Computed values

[HSE06] monoclinic LiY₂OsO₆ (P2₁/c, no. 14): net moment = 0.30 μB/atom
[HLE17] Eu2STe (Pmc21): net moment = 3.50 μB/atom
[PBEsol] rhombohedral Cr₂TaNbC₄ (R3̄m, no. 166), R3̄m configuration, 20% heteroatomic pairs: net moment = 0.32 μB/atom
[LDA] CsRbOsCl4Br2 (I-4m2): net moment = 0.23 μB/atom
[TASK] tetragonal MnAlPb (P4/nmm, no. 129): net moment = 1.06 μB/atom
[r2SCAN] orthorhombic SrCoF₄ (Cmcm, no. 63): net moment = 0.50 μB/atom
[HSE06+D3(BJ)] triclinic FeWCl₇ (P1, no. 1): net moment = 0.33 μB/atom
[BLYP] orthorhombic Co₆Al₅Si (Cmmm, no. 65): net moment = 0.12 μB/atom
[r2SCAN+rVV10] monoclinic Cs₂NiRhS₄ (P2/c, no. 13), -1% uniaxial strain parallel to [010]: net moment = 0.12 μB/atom
[PBEsol] orthorhombic Mn₃Co₅ (Pmm2, no. 25), biaxial ε_∥ = +1.5%, (001) plane: net moment = 0.25 μB/atom
[WC] tetragonal FeCo₂Al₄ (I4/mmm, no. 139): net moment = 0.00 μB/atom
[rSCAN] rhombohedral CrGaB₂O₆ (R3̄, no. 148): net moment = 0.30 μB/atom
[PBEsol] orthorhombic CsPrCdSe₃ (Cmcm, no. 63), biaxial ε_∥ = -1%, (001) plane: net moment = 0.33 μB/atom
[GAM] tetragonal CrIr (P4/mmm, no. 123), using the VIr cell parameters: net moment = 1.12 μB/atom
[r2SCAN] trigonal IrNi₄Ag (P3m1, no. 156): net moment = 0.63 μB/atom
[HSE06] trigonal Co₂BiCu₂In (P3m1, no. 156): net moment = 0.53 μB/atom